First-principles data

## aqueous [Ru(HO2)(H2O)5]²⁺, octahedral, doublet, ligand bound by 1 O, protonated at O; ligand, in any protonation state: peroxide
ωB97M-V/SMD//B3LYP-D4 with no outer waters results
Ru–O(ligand) WBI: 0.84
WBI_min(Ru–OH2): 0.28
highest Wiberg bond index (WBI) between Ru and a coordinated water molecule: 0.36